crystal, system, theory, remark, result
breakup of surface-bound HCOOH into adsorbed HCO and OH fragments on the (321) face of molybdenum already carrying 3.6 N(CH₃)₂ per square nanometer, 1.11 nm² cell, harmonic transition-state theory on optB88-vdW//rev-vdW-DF2, "the same calculation in rev-vdW-DF2 missed its lab check on clean surfaces' barriers; any barrier to entering the layer is left out; only an estimate, as no saddle converged", "common logarithm of the reaction probability per surface collision from the gas phase at 300 °C, layer blocking not included 0.0"
reaction PtCl2(CO)2* → PtCl2(CO)* + CO* on Si-terminated PtSi(011) (axes b < a < c) precovered with 15.8 Si per nm², 1.58 nm² cell, harmonic transition-state theory on r2SCAN+rVV10//rev-vdW-DF2, "the same calculation in rev-vdW-DF2 missed its lab check on clean surfaces' barriers; the search may have missed a lower arrangement of the layer; only an estimate, as no saddle converged; may be too fast, as any rise to the separated fragments isn't counted", log₁₀ of the surface reaction probability per collision from the gas phase at 300 °C 0.0
reaction Ru(tmm)(CO)3* → Ru(CH2C(CH)CH2)(CO)3* + H* on Al-terminated RuAl(100) precovered with 6.2 CH3 per nm², "1.61 nm² cell, tmm: trimethylenemethane", harmonic transition-state theory on RPBE//rev-vdW-DF2, "the barrier may be too high, as the path starts above the reactants' lowest state; the barrier may be too low, as DFT didn't follow the whole path; may be too fast, as any rise to the separated fragments isn't counted", "common logarithm of the reaction probability per surface collision from the gas phase at 300 °C, layer blocking not included -30.7"
CH₃CH(CH₃)OH* → CH₃CH(CH₃)O* + H* on Ru(0001) precovered with 2.0 CH₂CHCHCH₂/nm², 1.02 nm² cell, harmonic transition-state theory on r2SCAN+rVV10//rev-vdW-DF2, "the same calculation in rev-vdW-DF2 missed its lab check on clean surfaces' barriers; any barrier to entering the layer is left out; may be too fast, as any rise to the separated fragments isn't counted", "common logarithm of the reaction probability per surface collision from the gas phase at 300 °C, layer blocking not included -0.4"
Si₃H₈* dissociating to SiH₃SiHSiH₃* + H* on Ni/Si-terminated NiSi(111) at 1.9 acac/nm², "1.54 nm² cell, acac: acetylacetonate", harmonic transition-state theory on RPBE//rev-vdW-DF2, any barrier to entering the layer is left out, "common logarithm of the reaction probability per surface collision from the gas phase at 300 °C, layer blocking not included -12.7"
Co(CO)₃(NO)* → Co(CO)₂(NO)* + CO* step on Si-terminated CoSi₂(111) already holding 5.4 CH₃* per nm², 1.12 nm² cell, harmonic transition-state theory on r2SCAN+rVV10//rev-vdW-DF2, "the same calculation in rev-vdW-DF2 missed its lab check on clean surfaces' barriers; the surface itself rearranges; any barrier to entering the layer is left out; may be too fast, as any rise to the separated fragments isn't counted", "common logarithm of the reaction probability per surface collision from the gas phase at 300 °C, layer blocking not included -4.1"
the reaction WOCl4* → WCl4* + O* on Si-terminated tetragonal WSi2(112) precovered with 3.2 N(CH3)2 per nm², 1.24 nm² cell, harmonic transition-state theory on optB88-vdW//rev-vdW-DF2, "the same calculation in rev-vdW-DF2 missed its lab check on clean surfaces' barriers; the barrier may be far too high, as the path may not begin at the reactant's lowest pose; the surface itself rearranges; the path may rise further; any barrier to entering the layer is left out; only an estimate, as no saddle converged; may be too fast, as any rise to the separated fragments isn't counted", "common logarithm of the reaction probability per surface collision from the gas phase at 300 °C, layer blocking not included 0.0"
the reaction Rh(hfac)(CO)2* → Rh(hfac)(CO)* + CO* on Rh(211) precovered with 1.1 hfac per nm², "1.78 nm² cell, hfac: hexafluoroacetylacetonate", harmonic transition-state theory on RPBE//rev-vdW-DF2, "may be too fast, as any rise to the separated fragments isn't counted", "common logarithm of the reaction probability per surface collision from the gas phase at 300 °C, layer blocking not included -12.8"